Formula	Space group	Case	Theory	Remark	Result
Ba3CuIn (010)	C2/m	8.6 Å slab	HSE06 hybrid DFT	-	E_vac − EF 2.16 eV
WMo2Cr (110)	F-43m	6.5 Å slab	PBEsol+DMFT	-	largest long-lived d-shell local moment in the paramagnetic state 1.820 Bohr magnetons; largest instantaneous d-electron local moment 2.741 Bohr magnetons; quasiparticle mass enhancement 2.012
Sc2Ir3Rh3B4	P2/m	Ru incorporated on the Ir sublattice (site 1 of 2), 1 out of 6	BEEF-vdW	doubtful: it includes the strain energy of another functional's geometry	energy of substitution 0.01 eV
Na3LaAs2	C2/m	-	GGA-PBEsol	-	polycrystalline shear modulus in the Voigt-Reuss-Hill approximation 27.41 GPa; VRH Young's modulus 67.28 GPa; VRH Poisson's ratio 0.227; isotropic aggregate VP 4.299 km/s; polycrystalline transverse sound velocity 2.554 km/s; Debye temperature from elastic constants 293.7 K
RhPS	P2_13	-	MACE-MPA-0+D3(BJ) (machine-learned potential)	-	volume 15.3 Å³/atom
Sr4MgZnSbAs3	Cm	-	MACE-MPA-0+D3(BJ) (machine-learned potential)	-	B0 43 GPa
SrS3 (100)	P-42_1m	16.6 Å slab	r2SCAN+D4	doubtful: it includes the strain energy of another functional's geometry	E_surf 0.51 J/m²
Ti2Ru5Al3 (110)	P2/m	8.3 Å slab	r2SCAN meta-GGA	-	E_surf 2.91 J/m²